Computed values

| formula | case | method | average bond distance of Sr to its bonded neighbors [Å] |
|---|---|---|---|
| tetragonal (P42/nmc) phase of Hf0.5Zr0.5O2 doped with Sr on 3.12% of cation sites, with 1.56% of the O sites vacant for charge compensation | coherent with the (001) plane of the polar phase at -2% biaxial strain, in its own most stable orientation, one SQS supercell (Zr16Hf15SrO63) | r2SCAN+rVV10 | 2.445 |